DFT results

r2SCAN gives cubic Ru4EuSb12 [Im-3, #204] a band centre from the Fermi level (filled shells, Sb 5s) of -9.04 eV, an electrons per atom (filled shells, Sb 5p) of 3.2 and a band centre from the Fermi level (filled shells, Sb 5p) of -2.76 eV. r2SCAN+rVV10 predicts that monoclinic IrTl2KBr8 [P2/m, #10] has a band centre from the Fermi level (filled shells, Ir 5d) of -3.08 eV, an electrons per atom (filled shells, Br 4p) of 5.3 and a band centre from the Fermi level (filled shells, Br 4p) of -2.76 eV. r2SCAN+rVV10 predicts that CsYbTe4 [P4/nbm] has a band centre from the Fermi level (filled shells, Te 5s) of -10.82 eV, an electrons per atom (filled shells, Te 5p) of 4.3 and a band centre from the Fermi level (filled shells, Te 5p) of -2.32 eV. r2SCAN+U+rVV10 predicts that RbTl3Mn2Cl9 [P-3m1] has a band centre from the Fermi level (filled shells, Mn 3d) of -3.68 eV, an electrons per atom (filled shells, Cl 3p) of 5.5 and a band centre from the Fermi level (filled shells, Cl 3p) of -2.45 eV.